DFT-PBEsol predicts that Ba2CN2Br2 (C2/m) has a m<sub>e</sub>* of 0.42 m0.
PET-OMat-S (machine-learned potential) predicts that CdIn<sub>4</sub>P<sub>4</sub>Se (R3m) has a minimum optical phonon frequency ω<sub>min</sub> at the Γ point (imaginary modes negative) of 32.41 cm^-1.
DFT-r2SCAN gives AuCu2SbS4 (I-42m) (remark: doubtful: the cell may not be fully relaxed; without LO-TO splitting) a highest optical phonon frequency at Γ of 321 cm^-1.
DFT-PBEsol predicts that Cs<sub>2</sub>Pt<sub>3</sub>Te<sub>4</sub> (cesium platinum telluride) (Fmmm) has a m<sub>e</sub>* of 0.61 m0.
LDA (VWN) gives BaTi<sub>2</sub>N<sub>3</sub> (barium titanium nitride) (Immm) a density of states within about 0.2 eV of the Fermi energy of 0.386 states/eV per atom.
DFT-r2SCAN gives In<sub>5</sub>N<sub>2</sub>P<sub>2</sub>As (R3m) (+2.4% biaxial strain in the (0001) plane) (remark: without LO-TO splitting) a highest optical phonon frequency at Γ of 520 cm^-1.
HISS gives Sc<sub>4</sub>Se<sub>3</sub>STe<sub>2</sub> (C2) (remark: without LO-TO splitting) a highest optical phonon frequency at Γ of 305 cm^-1.
r²SCAN+rVV10 gives double perovskite Ba<sub>2</sub>CdTeO<sub>6</sub> (remark: doubtful: it includes the strain energy of another functional's geometry) a ΔH<sub>f</sub> of -2.30 eV/atom.
DFT-r2SCAN gives Li<sub>2</sub>AlGaSe<sub>4</sub> (lithium aluminum gallium selenide) (I-4) a m<sub>e</sub>* of 0.31 m0.
DFT-PBEsol predicts that Sr<sub>6</sub>As<sub>3</sub>P (Cm) has a ΔH<sub>f</sub> of -1.09 eV/atom.
PET-MAD-S 1.6 (machine-learned potential) gives YScCTe (P-3m1) a bulk modulus of 90 GPa.
DFT (LDA) gives SrSnV<sub>2</sub>O<sub>8</sub> (strontium tin vanadium oxide) (P-3m1) (-1.5% biaxial strain in the (11-20) plane) a theoretical E<sub>g</sub>^dir of 3.322 eV.
DFT-PBEsol predicts that Cs<sub>3</sub>Li<sub>2</sub>Br<sub>5</sub> (cesium lithium bromide) (Imm2) has a hole eff. mass (directional harmonic avg.) of 1.081 m0, a Hill shear modulus of 7.90 GPa, an aggregate Young's modulus Y (VRH) of 20.36 GPa, a Hill-averaged Poisson ratio of 0.288 and a polycrystalline longitudinal elastic wave velocity v<sub>l</sub> of 2.534 km/s.
DFT-r2SCAN gives Ca2AuP (Fm-3m) a minimum optical phonon frequency ω<sub>min</sub> at the Γ point (imaginary modes negative) of 83.94 cm^-1, an orientation-averaged phonon thermal conductivity at 300 K of 1.762 W m-1 K-1 and a mean κ<sub>lat</sub> of the monoisotopic crystal at T = 300 K of 1.770 W m-1 K-1.
DFT-HSE06 predicts that AgMgZnGaS<sub>4</sub> (I-4) has a theoretical VBM–CBM gap of 3.05 eV.
OFR2 predicts that Mo (Im-3m) (-0.8% biaxial strain in the (111) plane) has a product of resistivity and electron mean free path in the ab plane of 5.927 10⁻¹⁶ Ω m², a ρλ along the c-axis of 5.961 10⁻¹⁶ Ω m², an E<sub>strain</sub> of 3.086 meV per atom and a mean biaxial stress (tension positive) of -3.628 GPa.